Simulation summary

Formula  Functional  Remark  Hopping rate per path along the step edge, at its foot, at 25 °C [s⁻¹]  Hopping rate per path along the step edge, at its foot, at 100 °C [s⁻¹]  Hopping rate per path along the step edge, at its foot, at 250 °C [s⁻¹]  Hopping rate per path along the step edge, at its foot, at 400 °C [s⁻¹]
a single Co adatom at a close-packed step of Rh(100)  transition-state theory on r2SCAN+rVV10 with PBEsol's prefactor  this method missed its lab check on barriers; the program warned about an electronic state; the slab's magnetism may be an artefact  490  54000  1.2e+07  2.3e+08
a single Sn adatom at an A step (with a square microfacet) of Hf(0001)  transition-state theory on PBEsol  the same calculation in r2SCAN+rVV10 missed its lab check on barriers  5.8e+06  7.5e+07  1.4e+09  6.9e+09